Simulation summary

Within r2SCAN meta-GGA, TiGaAl (I41/amd) is found to have a states at the Fermi level of 0.33 per eV per atom.

Within r2SCAN meta-GGA, rhombohedral Eu<sub>2</sub>NH (#166) is found to have a states at the Fermi level of 0.81 per eV per atom.

orthorhombic AlAgMg (#62) was studied in r2SCAN meta-GGA, where its states at the Fermi level equals 0.28 per eV per atom.

Within r2SCAN meta-GGA, monoclinic Co<sub>5</sub>Mn (#12) is found to have a states at the Fermi level of 0.79 per eV per atom.

cubic Cr<sub>4</sub>ZnCuTe<sub>8</sub> (#216) was studied in r2SCAN+rVV10, where its states at the Fermi level equals 0.24 per eV per atom.

monoclinic Cu<sub>2</sub>Pd<sub>3</sub>Y<sub>2</sub> (#12) was studied in r2SCAN meta-GGA, where its states at the Fermi level equals 0.41 per eV per atom.

tetragonal Zn<sub>4</sub>Au<sub>4</sub>Ag (#87) was studied in r2SCAN meta-GGA, where its states at the Fermi level equals 0.26 per eV per atom.

tetragonal GaPd<sub>4</sub>Ca<sub>2</sub>As<sub>3</sub> (#115) was studied in r2SCAN meta-GGA, where its states at the Fermi level equals 0.51 per eV per atom.

Within r2SCAN meta-GGA, trigonal NbTa<sub>4</sub>Ti (#164) is found to have a states at the Fermi level of 1.35 per eV per atom.

Within r2SCAN meta-GGA, TmPtGe (Pnma) is found to have a states at the Fermi level of 0.36 per eV per atom.

Within r2SCAN meta-GGA, Er2Ni2Al (Immm) is found to have a states at the Fermi level of 0.54 per eV per atom.

Within r2SCAN meta-GGA, TaRhAl2 (P4/mmm) is found to have a states at the Fermi level of 0.30 per eV per atom.